First-principles data

At the r2SCAN+rVV10 level, a free-standing (112) slab of tetragonal (P42/nmc) HfO₂ with 8 cation layers (indexed on a 3.6 × 3.6 × 5.2 Å cell, with 2 H2O taken up on each face per 36 Å² cell) (remark: this method missed its lab check; it may have no barrier to the lower form; only metastable) shows a surface formation energy (mean of both faces, relative to the crystal and free H2O at 0 K) of 0.20 J/m^2.